Simulation summary

Cd2Zn3S3Se2 in Imm2, orthorhombic | DFT (PBEsol) | mean electron mass 0.11 m_e